ZnAl2O4 spinel in Fd-3m / HSE06@PBE / calculated Eg: 5.7 eV
MoSiC2 in P63mc / MACE-MPA-0 (machine-learned potential) / heat of formation: 0.1 eV per atom
Si2TiV in Cmmm, (010) face, 4.2 Å slab / PBEsol / surface energy σ: 1.4 J/m2
GaLiTe2 in R3m / PBEsol / lattice parameter along the a axis: 4.340 Å / lattice parameter c: 21.42 Å
NiSi2 in Fm-3m / GFN1-xTB (tight binding) / bulk modulus K: 98 GPa
zincblende InSb, (110) face, 6.9 Å slab / LDA (remark: doubtful: it includes the strain energy of another functional's geometry) / surface energy σ: 0.6 J/m2
MnPt3, (111) film, about 9 Å thick, with Mo for the outermost Mn / PBE / work function φ: 5.4 eV
Cd3SSe2 in Cmc21 / r²SCAN / lattice parameter along the a axis: 4.282 Å / b: 22.28 Å / lattice parameter c: 6.975 Å / D_calc: 5.263 g/cc / average nearest-neighbour interatomic distance: 2.601 Å / average nearest-neighbor distance around S (CN = 4): 2.567 Å